Q: What does DFT (r2SCAN) give for H at the Σ3 (111)[1-10] symmetric tilt grain boundary in fcc Cu (most stable interstitial site, one solute atom per 0.66 nm²) (remark: this method missed its lab check)?
A: The segregation energy from an interstitial site in bulk Cu (negative if bound) is -0.01 eV.